First-principles data

Rb₂SSe₂Tl₂ [C2/m] / r2SCAN+rVV10 / field gradient Vzz (Se) -6.44 ×10²¹ V/m² / field gradient's asymmetry (Se) 0.79 / field gradient Vzz (S) 24.6 ×10²¹ V/m² / field gradient's asymmetry (S) 0.05 / quadrupole coupling size (S) 41.3 MHz / highest NQR line (S) 20.7 MHz
CsI₃Rb₂ [P3̄m1] / r2SCAN+rVV10 / field gradient Vzz (Cs) -2.07 ×10²¹ V/m² / field gradient's asymmetry (Cs) 0.00 / quadrupole coupling size (Cs) 0.171 MHz / highest NQR line (Cs) 0.037 MHz / field gradient Vzz (Rb) 0.40 ×10²¹ V/m² / field gradient's asymmetry (Rb) 0.00